First-principles data

According to ωB97M-V//r2SCAN+rVV10, the etch step (*N)2SiF2 + HF(g) + NH3(g) → (*N)SiF3 + *NH + NH3(g) (HF breaking the Si-N back bond, with NH3 as the proton's relay; once the site has reacted with 1 HF) on Si<sub>3</sub>N<sub>4</sub>(10-10) (β phase) covered by NH<sub>2</sub> at 4.5 per nm² and NH at 4.5 per nm² (surface unit cell of 1.32 nm²) (remark: not checked against measurements; a proton is already shared or passed in the adsorbed state) has a total adsorption energy of both molecules before reaction, negative if bound of -1.40 eV.